Simulation summary

[DFT (r2SCAN)] amorphous oxide of In and Ga in the atomic ratio 1:1, O atom (neighbours Ga at 1.96 Å (which has 5 O), In at 2.17 Å (5 O), In at 2.19 Å (5 O), In at 2.37 Å (6 O); 2.93 Å from the defect) at interstitial H (charge -1; as H on metal; nearest metals In at 1.7 Å, Ga at 2.7 Å, In at 2.8 Å, Ga at 2.8 Å and Ga at 3.4 Å) (remark: such values missed their lab check; a learned potential made the glass; usually not the lowest form at this charge): oxygen-17 quadrupolar coupling C_Q = 3.63 MHz, asymmetry parameter η of the electric field gradient tensor = 0.53
[r2SCAN with semicore states] amorphous oxide of In and Zn in the atomic ratio 2:1, O atom (bonded to 3 In and 1 Zn at 1.99 to 2.21 Å), quenched, defect-free, sample ID 6 (remark: such values missed their lab check; a learned potential made the glass): oxygen-17 quadrupolar coupling C_Q = -3.01 MHz
[PBE0-D3(BJ)/SMD//B3LYP-D4] aqueous cleavage of the Si-H bond of Si(OH)-H on an edge of a ten-atom cage cut from silicon and capped with H, as on a (100) face (a cluster model of silicon) by F⁻ with NH4⁺, microsolvated by 3 additional H2O, c(preassociated etchant) = 1 mol/L, associative path (remark: this method missed its lab check; the vibrations don't confirm a saddle): Gibbs free energy change at 25 °C from the separated reactants to transition state 1 (Si-F bond-forming step) = 49.3 kJ mol⁻¹
[PBEsol on HSE06 geometries] quartz (SiO2) in P3_221, #154, magnesium–copper defect pair (Mg_Si–Cu_i), charge +2, spin 3/2, about C1 symmetry, nucleus: Mg with 4 O at 1.91 to 1.95 Å, part of the defect, 1.95 Å from the atom with the most spin (remark: the sign means little, as η is near 1): C_Q(²⁵Mg) = -6.71 MHz
[optB88-vdW//rev-vdW-DF2] *AlH3Cl + *NiCl → *AlH2Cl + *NiHCl on Al-terminated NiAl(100) (remark: the same calculation in rev-vdW-DF2 missed its lab check): transition-state energy relative to the separately adsorbed reactants = 0.49 eV
[HSE06-D3//r2SCAN+rVV10] OH adsorbed on β-Si3N4(0001) with 6.0 Si-H and 6.0 NH per nm², coverage 0.67 per nm², intact (remark: not checked against measurements; at best metastable, as a reacted form is lower in r2SCAN+rVV10; a bond of the surface opens): E_slab+ads − E_slab − E_ads,free = -1.17 eV
[HISS] oxygen interstitial (O_i) in the vicinity of the SiO2–4H-SiC(11-20) interface, 1.7 Å into the 4H-SiC from interface 2, bonded to 3 Si at charge +2, bonded to 1 C + 1 Si at charge -2 (remark: one site in one model; includes a wider rearrangement of the stack; the same calculation in HSE06 missed its lab check): effective U for charge state -1 = 0.04 eV
[r2SCAN on r2SCAN+rVV10 geometries] pristine TiN (100) facet, Br atom (bonded to Si, and to Ti of the surface; one of 4 alike) of intact adsorbed SiBr4, adsorbed at a surface density of 0.86 × 10¹⁴ per cm² (remark: partly dissociated, with a bond stretched by over 18%; at best metastable, as a reacted form is lower): Q_Bader of Br (ground state) = -0.60 e, Bader charge on Br in the core-hole state, including the charge of the hole = -0.01 e, number of electrons gained by the adsorbate on core-hole formation from Bader analysis, which overestimates the charge transfer = 0.60
[rev-vdW-DF2] O diffusion into the Rh(111) surface, O overlayer of areal density 14.2 nm⁻² (8 atoms per cell), most weakly held atom penetrating from its optimal site no more than 2.15 Å beneath the surface to its optimal site 2.15 to 4.3 Å beneath it, remainder left adsorbed (remark: not checked against measurements): ZPE-uncorrected overall barrier = 1.74 eV, shift in activation energy due to zero-point vibrations = -0.04 eV, pre-exp. factor (300 °C) = 1e+13 s⁻¹
[ωB97X-D3(BJ)] gaseous Ti(SiH3)(NMe2)3⁻, doublet, anion of: tris(dimethylamido)(silyl)titanium: algebraically smallest sum of Hirshfeld atomic spin populations over one NMe2 ligand = 0.02, highest dimethylamido-group spin population (Hirshfeld) = 0.03
[DFT (r2SCAN)] TiB2 in P6/mmm, #191, AlB2 structure, sheared on the (0001) plane in the [2-1-10] direction, all other stresses zero: true shear stress τ at γ = 21% = 42.4 GPa, true shear stress τ at γ = 24.5% = 45.2 GPa, true shear stress τ at γ = 28% = 46.6 GPa, true shear stress τ at γ = 31.5% = 46.5 GPa, true shear stress τ at γ = 35% = 45.7 GPa, true shear stress τ at γ = 38.5% = 43.9 GPa
[ωB97M-V//ωB97X-D3(BJ)] gas-phase conversion of Mo(OH)2Cl3 to Mo(OH)3Cl2 via protonolysis by H2O with release of HCl (remark: this method missed its lab check on activation energies): enthalpy of activation at 298 K (doublet pathway, from separated reactants) = 7.7 kJ mol⁻¹
[DFT (r2SCAN)] amorphous In-Zn oxide (In:Zn = 1:5), O atom (neighbours Zn at 1.96 Å (which has 4 O), In at 2.09 Å (5 O), Zn at 2.12 Å (5 O), In at 2.19 Å (4 O); 3.59 Å from the defect) at an O vacancy holding one H (charge 0; as H on metal; the missing O was bonded to 3 In; nearest metals In at 2.1 Å, In at 2.2 Å, In at 2.8 Å, In at 3.5 Å and Zn at 3.6 Å) (remark: not checked against measurements; a learned potential made the glass; it may ionize in a larger cell; this form is never the stable one in HSE06): ¹⁷O isotropic hfcc = -50.5 MHz, smallest-magnitude principal component of the oxygen-17 hyperfine interaction = -40.4 MHz, ¹⁷O HFC tensor principal value of intermediate magnitude = -40.8 MHz, principal ¹⁷O hyperfine coupling constant of largest magnitude = -70.1 MHz
[PBEsol on HSE06 geometries] Si-I, tin–nickel defect pair (Sn_Si–Ni_i), charge +1, spin 1/2, about Cs symmetry, nucleus: Ni with 5 Si at 2.26 to 2.38 Å and 1 Sn at 2.52 Å, part of the defect and with the most spin (remark: not checked against measurements; sensitive to the k-mesh): nickel-61 quadrupolar coupling constant C_Q = 3.48 MHz
[DFT (r2SCAN)] Mo diffusion along the Σ7 (21-30)[0001] symmetric tilt grain boundary in hcp Ru (remark: this method missed its lab check): segregation energy referenced to the solute's lowest-energy site in bulk Ru (negative values favor segregation) = -0.41 eV
[hybrid DFT (HSE06)] HfZrO4 in Pc, #7, silicon–hydrogen defect pair (Si_Hf–H_i), polar orthorhombic phase, Hf and Zr in alternate (001) planes, charge 0, spin 1/2, about C1 symmetry, nucleus: Hf with 7 O at 2.09 to 2.28 Å, 3.17 Å from the atom with the most spin (remark: this charge is never the stable one; the isotropic part lacks core polarization): hafnium-177 hyperfine interaction tensor eigenvalue closest to zero = 4.33 MHz, principal component of A(¹⁷⁷Hf) with the second-largest magnitude = 4.50 MHz, largest-magnitude principal value of the ¹⁷⁷Hf hyperfine tensor = 5.99 MHz
[rev-vdW-DF2//r2SCAN+rVV10] initially bare NbN(100), after replacing 2.6 N per nm² by 3 F each, removal of one surface atom as NF3(g), 0.78 nm² cell (remark: not checked against measurements; an upper bound): minimum removal energy over the sites sampled, any ligands coming from the surface = 12.62 eV
[HSE06-D3//r2SCAN+rVV10] Hf(OiPr)4 adsorbed on Si0.5Ge0.5(100)-(2×1), with one H on each dimer atom, adsorbed as the whole molecule, 0.41 per square nanometre (remark: not checked against measurements; one random arrangement of the alloy; counts from the monomer, though the vapour can be largely dimers; at best metastable, as a reacted form is lower in r2SCAN+rVV10): E_slab+ads − E_slab − E_ads,free = -0.97 eV
[HSE06 ΔSCF on r2SCAN+rVV10 geometries] bare monoclinic HfO2(001), surface Hf atom (bonded to 5 O, and to O of the adsorbate; 0.8 Å below the adsorbate-free surface's top heavy atom) beside adsorbed atomic O, coverage 0.95 per nm² (remark: its lab check passed, but had no case like this; the surface is metastable, as it has a lower form; its calibration, in a metal, may not carry over; less sure for a transition metal in a compound): Hf 4f7/2 core ionization energy (relative to the vacuum level of the surface with no adsorbate, calibrated using one experimental peak) = 22.25 eV
[HSE06 on r2SCAN geometries] amorphous In-Ga oxide (In:Ga = 1:2), O atom (bonded to 2 In and 2 Ga; to 1 In and 2 Ga without the defect; 2.49 Å from the defect) at an O vacancy holding one H (charge -1; as H on metal; the missing O was bonded to 2 In and 1 Ga; nearest metals In at 1.9 Å, In at 1.9 Å, Ga at 1.9 Å, In at 3.3 Å and Ga at 3.5 Å) (remark: such values missed their lab check; a learned potential made the glass; metals trap two of the electrons, and in HSE06 such forms are almost never as stable as charge +1): oxygen-17 quadrupolar coupling C_Q = 1.72 MHz
[HSE06 on r2SCAN geometries] amorphous oxide of Ga and Zn in the atomic ratio 5:1, O atom (neighbours Ga at 1.86 Å (which has 3 O), Ga at 1.91 Å (5 O), Ga at 1.96 Å (5 O); 2.92 Å from the defect) at interstitial H (charge -1; as H on metal; nearest metals Ga at 1.5 Å, Ga at 2.5 Å, Ga at 2.8 Å, Ga at 2.9 Å and Ga at 2.9 Å) (remark: such values missed their lab check; a learned potential made the glass; usually not the lowest form at this charge; includes a lasting rearrangement of the glass; the sign means little, as η is near 1): oxygen-17 quadrupolar coupling C_Q = -4.25 MHz, asymmetry parameter η of the electric field gradient tensor = 0.99
[r2SCAN on r2SCAN+rVV10 geometries] t-Hf0.5Zr0.5O2 (101) slab in vacuum (P42/nmc, 6 cation layers), indexed on a 3.6 × 3.6 × 5.2 Å cell, Hf and Zr in alternate planes, with 2 H2O taken up on each face, doped with 2 Y for Hf and 1 O vacancy per 45 Å² cell, dopants in the middle layers (remark: not checked against measurements; sensitive to the arrangement of H; its sign can depend on which middle layer the dopants took): change in vacuum level difference upon doping (initially higher-E_vac face minus initially lower-E_vac face) = 0.25 eV
[ωB97M-V/SMD//B3LYP-D4] SiGe model cluster SiH2(GeH3)-GeH3 at the first transition state of its silicon–germanium bond cleavage by HF in aqueous medium, 6 further explicit waters, etchant at 1 mol/L, associative path; at this point: Si-F forms: Si(central)–Ge(leaving) Wiberg index = 0.86, intrinsic atomic orbital partial charge on the central silicon atom = 0.48 e, q_IAO(leaving Ge) = 0.08 e, Wiberg index of the developing Si···F bond = 0.19
[PBEsol + non-self-consistent spin-orbit coupling on rescaled r2SCAN geometries] Os in P63/mmc, free-standing 1.08 nm thick (0001) film, 5 atomic layers, with 7.7 N atoms/nm² adsorbed in an ordered layer on the top face, 300 K, current along [1-100] (remark: not checked against measurements): ballistic conductance normalised to width = 16.1 G₀/nm, ballistic conductance per unit area = 1.16 ×10¹⁵ S/m², area-normalized ballistic conductance relative to bulk = 1.06, CRTA conductivity divided by the bulk value at identical τ = 0.718, ballistic conductance normalised by that of the bare film for the same transport direction = 0.771